First-principles data

compound, system, functional, remark, result
amorphous HfO2 with 6.7 OH per nm², "reaction ZrCl4 → ZrCl3* + Cl*, 1.19 nm² cell", r2SCAN+rVV10, not checked against measurements; one patch of a glass that a learned potential made, "reaction energy with the products still adsorbed, referenced to the separated reactants -2.29 eV"
β-Si3N4(0001) surface terminated with 6.0 OH nm⁻² and 6.0 NH nm⁻², "reaction O-H* + Ru(dmpd)2 → O-Ru(dmpd)* + Hdmpd (Ru(dmpd)2 = bis(2,4-dimethylpentadienyl)ruthenium), simulation cell cross-section 1.50 nm²", ωB97M-V//r2SCAN+rVV10, not checked against measurements; the slab has a lower form, "reaction energy with the products still adsorbed, referenced to the separated reactants -0.40 eV; overall energy change of reaction from isolated reactants to isolated products 0.92 eV; reaction energy between isolated reactants and isolated products, surface annealed 0.71 eV; byproduct desorption energy, E_des 1.32 eV"
reaction N2H4* + O* → NH2NH* + OH* on the Ru(10-11) surface, -, optB88-vdW//rev-vdW-DF2, not checked against measurements, energy of reaction with all species adsorbed separately -0.26 eV
the reaction SiHOH* → SiOH* + H* on Mo(111), -, r2SCAN+rVV10//rev-vdW-DF2, not checked against measurements, energy of reaction with all species adsorbed separately -0.26 eV
dissociation of adsorbed NiCl2 into adsorbed NiCl and Cl on the Ni/Si-terminated NiSi(111) surface, -, optB88-vdW//rev-vdW-DF2, this method puts whole depositions too far uphill, energy of reaction with all species adsorbed separately -0.76 eV
CCCCC_ads → CCC_ads + C2_ads step on the Ru/Si-terminated surface of CsCl-type RuSi(110), -, RPBE//rev-vdW-DF2, not checked against measurements, energy of reaction with all species adsorbed separately 0.50 eV
amorphous SiO2 with 4.1 OH/nm², "reaction [C5H13O2Si]* + Ru(tmm)(CO)3 → [C5H13O2Si]Ru(tmm)(CO)2* + CO (Ru(tmm)(CO)3 = tricarbonyl(trimethylenemethane)ruthenium) at a full inhibitor layer of trimethoxy(propyl)silane (bound by Si(nPr)(OMe)3 + H* → SiC5H13O2* + CH4O; 2.8 per nm²), less one molecule per cell,, simulation cell cross-section 1.45 nm²", r2SCAN+rVV10, not checked against measurements; one patch of a glass that a learned potential made; the slab has a lower form, "reaction energy with the products still adsorbed, referenced to the separated reactants 0.93 eV; overall energy change of reaction from isolated reactants to isolated products 1.01 eV"
splitting of chemisorbed CH3NH2 into adsorbed CH3NH and a hydrogen adatom on Al-terminated Al3Ti(110), -, optB88-vdW//rev-vdW-DF2, not checked against measurements, energy of reaction with all species adsorbed separately -0.34 eV
amorphous MoO3 with 4.1 × 10¹⁴ OH/cm² (model of Mo native oxide), "reaction Ru(C6H6)(chd) → C12H13Ru* + H* (by C-H scission; Ru(C6H6)(chd) = (benzene)(1,3-cyclohexadiene)ruthenium), simulation cell cross-section 1.46 nm²", r2SCAN+rVV10, not checked against measurements; one patch of a glass that a learned potential made, "reaction energy with the products still adsorbed, referenced to the separated reactants -1.16 eV"
formation of 2 OH* from H2O* and O* on the Si-terminated (10-12) facet of NbSi2, -, RPBE//rev-vdW-DF2, not checked against measurements; the surface itself rearranges, energy of reaction with all species adsorbed separately -0.57 eV
reaction Co(cyclo[CCHCHCHCH])(CO)2* → Co(CO)2* + cyclo[CCHCHCHCH]* on Co/Si-terminated CoSi(100), -, rev-vdW-DF2, this method puts whole depositions too far uphill, energy of reaction with all species adsorbed separately 0.09 eV
the reaction Ir(EtCp)(cod)* → Ir(cyclo[C(CHCH3)CHCHCHCH])(cod)* + H* on Ir(211), "cod: 1,5-cyclooctadiene", r2SCAN+rVV10//rev-vdW-DF2, this method puts whole depositions too far uphill, energy of reaction with all species adsorbed separately -1.01 eV
F-terminated wurtzite ZnO(10-10) with 11.9 F/nm², "ligand transfer F* + GaCl3 → Cl* + GaFCl2, which hands Cl to a top Zn atom (originally bonded to 4 F and 1 O), 1.34 nm^2 surface supercell", r2SCAN+rVV10, "not checked against measurements; a surface atom is also pulled from its site; other bonds change too; the product has a lower form; the surface is metastable, as it has a lower form", ΔEr from isolated reactants to desorbed products 1.06 eV; reaction energy of the product desorption step 2.58 eV
decomposition of adsorbed CH2NCH2 to adsorbed CH2N and adsorbed CH2 on Hf/N-terminated HfN(100), -, rev-vdW-DF2, not checked against measurements; the program warned about an electronic state, energy of reaction with all species adsorbed separately 0.40 eV
dissociation of adsorbed CH3NH into adsorbed CH2NH and H on the Co/Si-terminated CoSi2(110) surface, -, optB88-vdW//rev-vdW-DF2, not checked against measurements, energy of reaction with all species adsorbed separately 0.43 eV
reaction Al(C2H5)(dmap)* → Al(C2H5)* + dmap* on Al/Ni-terminated NiAl(110), dmap: 1-dimethylamino-2-propoxide, optB88-vdW//rev-vdW-DF2, this method puts whole depositions too far uphill, energy of reaction with all species adsorbed separately 0.86 eV
SiCl2N(C(CH3)(NCH(CH3)2))(CH(CH3)2)* → SiClN(C(CH3)(NCH(CH3)2))(CH(CH3)2)* + Cl* on Si-terminated NiSi2(111), -, RPBE//rev-vdW-DF2, not checked against measurements, energy of reaction with all species adsorbed separately -0.42 eV
the reaction CH2CH* → C2H2* + H* on Si-terminated TiSi(210) (axes b < c < a), -, optB88-vdW//rev-vdW-DF2, not checked against measurements, energy of reaction with all species adsorbed separately 0.08 eV
CH2C(ads) → CH2(ads) + C(ads) on Si-terminated TaSi2(10-12), -, rev-vdW-DF2, not checked against measurements; the surface itself rearranges, energy of reaction with all species adsorbed separately 0.61 eV
conversion of Al(CH3CH(CH2)CH3)F(ad) to AlF(ad) + CH3CH(CH2)CH3(ad) on the mixed Al/Co termination of CoAl(110), -, optB88-vdW//rev-vdW-DF2, this method puts whole depositions too far uphill, energy of reaction with all species adsorbed separately -0.10 eV
a-Si4O5N2, "reaction Si-O + HF → Si-F + H-O of one molecule with one Si-O bond, lowest identified by screening such bonds", PBE0-D3(BJ) on r2SCAN+rVV10 geometries, the same calculation in r2SCAN+rVV10 missed its lab check on reaction energies; a learned potential made the glass; the attacked bond doesn't fully break, product-state energy with the free molecule plus empty glass as the zero of energy (negative = more stable) -1.49 eV
SiH2I2* dissociation to SiH2I* and I* on C54-phase TiSi2(131) with mixed Si/Ti termination (indexed with a < b < c), -, optB88-vdW//rev-vdW-DF2, not checked against measurements; an adsorbate has partly split, energy of reaction with all species adsorbed separately -1.10 eV
reaction Mo((CH3)3CNH)(NH)* → Mo((CH3)3CN)(NH)* + H* on Mo/N-terminated β-Mo2N(001), -, rev-vdW-DF2, this method puts whole depositions too far uphill; the program warned about an electronic state, energy of reaction with all species adsorbed separately -0.45 eV
bare Rh(111) facet, "reaction TiCl3* → TiCl2* + Cl* (further dissociation; following TiCl4 → TiCl3* + Cl*; the grafted Ti is bonded to three Rh of the surface), periodic surface cell, 0.99 nm²", r2SCAN+rVV10, not checked against measurements; r2SCAN+rVV10's magnetism here may be an artefact, "reaction energy (ΔE_rxn) 0.08 eV; reaction energy to the product, at the best site found -0.14 eV"